First-principles data

δ′-NbN (P63/mmc), (10-10) surface, 5.0 Å film by WC => work function 4.1 eV [measured: NbN (phase not stated): work function = 3.92 eV]
Pb2SnSe3(100) surface (Immm), 10.7-Å-thick slab by r2SCAN+rVV10 => work function 4.2 eV